DFT results

| compound | symmetry | theory | log₁₀ of the HSE06 free-electron density n (cm⁻³) at 300 K |
|---|---|---|---|
| tetragonal GaSc5Te4 | I4/m, tetragonal | HSE06 with spin-orbit coupling | 21.46 |